DFT results

Crystal; Space group; Case; Theory; Remark; Result
InGaZnO4; #10; nearest-neighbor Hf_In–O_i pair, cations ordered, energetically most favourable configuration at each charge; DD-r²SCAN; "its two charges lie on unlike sites or axes; not checked against measurements"; "(+/−) transition level above the valence band 2.98 eV; shift per unit pressure of the (+1/-1) defect level measured from the valence band edge, E_T − E_V -22 meV/GPa; rate of change with pressure of E_C − E_T for the (+1/-1) level 45 meV/GPa"
a-SiBCN (8 at.% H, Si28B24N54C8H10 supercell); -; one CO molecule, TS at the diffusion bottleneck of one supercell, ring containing 7 Si, 2 B and 9 N, centred 1.65 Å from the nearest atom of the undistorted network, closest approach C···H 1.93 Å; r²SCAN+rVV10; "the glass is a bond-switching model; for the intact gas, which may also react with the glass"; "overall charge on the molecule by Bader partitioning -0.09 e; length of the intramolecular bond (r_intra) 1.144 angstrom; maximum displacement magnitude among the glass matrix atoms 0.38 angstrom; host strain energy 0.17 eV"
gaseous RuOF2; -; name: difluorooxoruthenium; ωB97X-D3(BJ); -; "ω_harm (mode 1 of 6, numbered by increasing wavenumber) 155 cm^-1; ω_harm (mode 2 of 6, numbered by increasing wavenumber) 193 cm^-1; ω_harm (mode 3 of 6, numbered by increasing wavenumber) 204 cm^-1; ω_harm (mode 4 of 6, numbered by increasing wavenumber) 638 cm^-1; ω_harm (mode 5 of 6, numbered by increasing wavenumber) 672 cm^-1; ω_harm (mode 6 of 6, numbered by increasing wavenumber) 1106 cm^-1"
Ir(111)-(2×2) with 0.25 ML of O in fcc sites; -; "surface Ir atom (bonded to 9 Ir, and to N of the adsorbate; 1.2 Å below the adsorbate-free surface's top heavy atom) beside reacted pyridine (split into C5H4N (on Ir and O) and H (on Ir)), 0.98 nm⁻² coverage"; RPBE ΔSCF on r²SCAN+rVV10 geometries; "its lab check passed, but had no case like this; other products may be lower"; "Ir 4f7/2 core-level binding energy (CLBE, Fermi-level reference, aligned to one measured peak) 60.59 eV; ΔE_B(Ir 4f7/2) relative to the substrate line -0.22 eV"
hafnon (HfSiO4); -; Sn_Hf, lowest-energy structure taken separately for each charge; hybrid DFT (HSE06); "the supercell may bias an open shell's anisotropy; not checked against measurements"; "thermodynamic transition level ε(+1/0) relative to the valence band maximum at a hydrostatic volumetric strain of -1.5% 0.027 eV; thermodynamic transition level ε(+1/0) relative to the valence band maximum at a hydrostatic volumetric strain of +1.5% 0.084 eV; ε(+1/0) − E_VBM at -2% biaxial (001) strain 0.048 eV; ε(+1/0) − E_VBM at +2% biaxial (001) strain 0.066 eV; Fermi level above E_V at which the stable charge state changes between +1 and 0, for the lowest-energy defect orientation at -1% strain under uniaxial stress along [100] 0.056 eV; Fermi level above E_V at which the stable charge state changes between +1 and 0, for the lowest-energy defect orientation at +1% strain under uniaxial stress along [100] 0.061 eV"
Si; -; Mn_i, M_tot = 5 μ_B at q = +2, M_tot = 4 μ_B at q = +1; DD-r²SCAN; such values missed their lab check; "relaxation energy in charge state +2, from the equilibrium geometry of charge state +1 0.08 eV; Huang–Rhys S of the final charge state +2 after a vertical transition at the geometry of charge state +1 2.8; effective phonon frequency ħΩ for charge state +2 in the +2/+1 configuration coordinate diagram 27 meV; relaxation energy in charge state +1, from the equilibrium geometry of charge state +2 0.07 eV; Huang–Rhys S of the final charge state +1 after a vertical transition at the geometry of charge state +2 2.7; effective phonon frequency ħΩ for charge state +1 in the +2/+1 configuration coordinate diagram 28 meV"
stack of Al-doped HfO2/SiO2 on Si(001); -; interface 1, the upper (001) face of Si against SiO2; DFT (r2SCAN); "one small model of the interface; the same calculation in HSE06 missed its lab check"; "ΔE_v (Si VBM − a-SiO2 VBM) 3.07 eV; E_CBM(a-SiO2) − E_CBM(Si) 2.53 eV"
Pca2₁ HfO2 with 6.25% B on cation sites, compensated by vacancies on 1.56% of O sites; -; zero pressure, single Hf30B2O63 SQS realization, lowest switching path found with all atoms free to move independently, 32 f.u.; HSE06 on r²SCAN+rVV10 geometries; -; calculated E_gap (at the transition state) 5.4 eV
wet chemical oxidation of the Si-Si bond of Si(OH)3-SiH3 (Si cluster model) with aqueous H2O2; -; 6 addl. explicit H2O, 1 M etchant, alt. path (not lowest found), stepwise oxidation; r²SCAN-D4/SMD//B3LYP-D4; this method missed its lab check; Gibbs free energy barrier at 25 °C (largest rise from the reactants or any preceding minimum) 57.0 kJ mol⁻¹
amorphous Ga2O3; -; "Ga atom (neighbours O at 1.84, 1.85, 1.85 and 1.90 Å; nearest metal Ga at 2.82 Å; 2.01 Å from the defect) at an O vacancy (charge +2; the missing O was bonded to 3 Ga; nearest metals Ga at 2.0 Å, Ga at 2.1 Å, Ga at 2.7 Å, Ga at 3.0 Å and Ga at 3.0 Å)"; HSE06 ΔSCF on r²SCAN geometries; "not checked against measurements; a learned potential made the glass; without the cell's charged background, about 0.2 eV higher per unit of positive charge"; Ga 2p BE shift vs. mean Ga BE of the defect-free film 0.19 eV
alpha-quartz GeO2; -; Al_Ge, lowest-energy structure taken separately for each charge; DD-r²SCAN; not checked against measurements; "minimum principal component of the elastic dipole tensor, charge state -1, Fermi level at the valence band maximum (positive for expansion) 0.1 eV; middle eigenvalue of the elastic dipole tensor, charge state -1, E_F at the valence band maximum (positive for lattice expansion) 0.3 eV; elastic dipole tensor, max. principal value (q = -1, E_F at VBM, > 0 for expansion) 1.5 eV"
the first intermediate in the aqueous cleavage of the Si-N bond of Si(NHSiH3)(OH)2-NHSiH3 (a cluster model of silicon nitride) by OH⁻; -; "3 further explicit waters, etchant at 1 mol/L, associative path; at this point: adduct"; ωB97M-V/SMD//B3LYP-D4; -; "Si-N WBO (bond to leaving group) 0.68; q_IAO(central Si) 1.77 e; leaving N atom charge (IAO) -1.17 e"